First-principles data

| Formula | Case | Method | Remark | Result |
|---|---|---|---|---|
| hydroxylated anatase TiO2(001), with 4.7 terminal OH per nm² | N atom (in C6H16N, which has no bond to the surface; bonded to H and 3 C; donating an H bond to O) of reacted NEt3 (turned into C6H16N (with H from the slab, with no bond to the surface)), coverage 0.78 per nm² | r2SCAN on r2SCAN+rVV10 geometries | the real surface's full reconstruction is left out; other products may be lower | Bader atomic charge q(N) in the electronic ground state -1.12 e; Bader atomic charge q(N) in the core-hole final state, hole charge counted -1.17 e; gain in QTAIM electron population of the adsorbate due to the core hole (exaggerates the charge transfer) 0.11 |
| fluorinated m-HfO2(-111) at a coverage of 18.3 F atoms nm⁻² | N atom (bonded to 2 C and Si) of intact adsorbed SiH3(NiPr2), surface concentration Γ = 0.76 nm⁻² | r2SCAN on r2SCAN+rVV10 geometries | the surface is metastable, as it has a lower form; a bond of the surface opens | Bader atomic charge q(N) in the electronic ground state -1.56 e; Bader atomic charge q(N) in the core-hole final state, hole charge counted -1.34 e; gain in QTAIM electron population of the adsorbate due to the core hole (exaggerates the charge transfer) 0.11 |
| stack of HfO2 (monoclinic, (010) orientation) between TiN(001) electrodes with its oxygen content raised by 7.5 atoms/nm² | added N atom (bonded to 2 Ti at 1.78 to 1.96 Å and 1 Hf at 2.05 Å; 1.5 Å into the monoclinic HfO2(010) from the electrode's outer plane) at N on O's site (1.5 Å into the monoclinic HfO2(010) from the electrode's outer plane) in a stack | DFT-r2SCAN | one small model of the interface; includes a wider rearrangement of the stack | net atomic charge of N from Bader analysis of the ground state -1.43 e; electron gain Δn at the core-hole site (bands within ~1 eV of EF) 0.00 |
| hydroxylated α-Al2O3(0001) surface with 15.3 bridging OH groups per nm² | N atom (in a molecule with no bond to the surface; bonded to 2 H and C; accepting an H bond from O) of intact adsorbed (3-aminopropyl)triethoxysilane, surface concentration Γ = 0.73 nm⁻² | r2SCAN on r2SCAN+rVV10 geometries | - | Bader atomic charge q(N) in the electronic ground state -1.21 e; Bader atomic charge q(N) in the core-hole final state, hole charge counted -1.21 e; gain in QTAIM electron population of the adsorbate due to the core hole (exaggerates the charge transfer) 0.11 |
| w-AlN | gallium–silicon defect pair (Ga(Al)–Si(Al)), q = -1 | DFT-r2SCAN | - | 2-atom average of the N net atomic charge (Bader) at 6.3 Å from the defect center -2.41 e |
| bare TiN(100) | surface N atom (bonded to 5 Ti, and to Ta of the adsorbate; level with the adsorbate-free surface's top heavy atom) beside the adsorbed product of the step TaCl5 → TaCl4* + Cl*, coverage 0.86 per nm² | r2SCAN on r2SCAN+rVV10 geometries | the product may have lower forms | Bader atomic charge q(N) in the electronic ground state -1.82 e; Bader atomic charge q(N) in the core-hole final state, hole charge counted -1.53 e |
| ruthenium (0001) bearing a complete H adlayer in the fcc positions | N atom (in a molecule with no bond to the surface; bonded to H, C and N) of intact adsorbed benzotriazole, surface concentration Γ = 0.99 nm⁻² | r2SCAN on r2SCAN+rVV10 geometries | a charge-transfer final state, so the main line may lie higher | Bader atomic charge q(N) in the core-hole final state, hole charge counted -0.99 e; gain in QTAIM electron population of the adsorbate due to the core hole (exaggerates the charge transfer) 0.49 |
| clean (10-10) surface of β-Si3N4 | surface N atom (bonded to N and 2 Si; 0.1 Å below the adsorbate-free surface's top heavy atom; one of 2 alike) beside intact adsorbed O3, surface concentration Γ = 0.76 nm⁻² | r2SCAN on r2SCAN+rVV10 geometries | a bond of the surface opens; less sure, as electrons probably drifted into a level that the hole pulls down | Bader atomic charge q(N) in the core-hole final state, hole charge counted -1.23 e |